{"compound": "GaN with SiO₂ films on its polar faces", "system": "N atom (bonded to 1 Ge at 1.79 Å and 3 Ga at 1.97 to 2.01 Å; bonded to the added Ge; 1.6 Å into the GaN from the interface at the Ga face (0001) of GaN) at a Ga dangling bond (backed by three N) with Ge in place of the Ga (charge +2; 1.2 Å into the GaN from the interface at the Ga face (0001) of GaN) in a stack", "method": "hybrid DFT (HSE06)", "remark": "one small model of the interface", "ground-state IAO charge of N [e]": -0.87}
{"compound": "Al₀.₂₅Ga₀.₇₅N/GaN(0001) with the Al₀.₂₅Ga₀.₇₅N coherently strained to the substrate", "system": "N atom (bonded to 4 Ga at 1.92 to 1.97 Å; 3.2 Å from the defect's centre; 6.1 Å into the GaN from the interface at the N face (000-1) of GaN) at an N vacancy (charge -1; 6.2 Å into the GaN from the interface at the N face (000-1) of GaN) in a stack", "method": "hybrid DFT (HSE06)", "remark": "one small model of the interface; the alloy is an ordered stand-in", "ground-state IAO charge of N [e]": -0.85}
{"compound": "SiO₂/Si₃N₄ stack (structure 2)", "system": "N atom (bonded to 4 Si at 1.80 to 2.03 Å; 2.0 Å from the defect's centre; 5.5 Å into the amorphous Si3N4 from the other interface) at a Si dangling bond (backed by three N) (charge +1; 6.4 Å into the amorphous Si3N4 from the interface) in a stack", "method": "hybrid DFT (HSE06)", "remark": "one small model of the interface", "ground-state IAO charge of N [e]": -1.04}